Calculated properties

- MoH2Cp adsorbed on Si-terminated hexagonal MoSi2(10-11): rev-vdW-DF2 smallest bond length between Mo of the adsorbate and Si of the surface 2.52 Å, shortest adsorbate-surface Mo-Mo bond length 3.06 Å, smallest bond length between H of the adsorbate and Mo of the surface 1.92 Å, longest molybdenum-carbon bond length in the adsorbate 2.34 Å, C–C bond distance in the adsorbate 1.43 Å, longest molybdenum-hydrogen bond length in the adsorbate 1.81 Å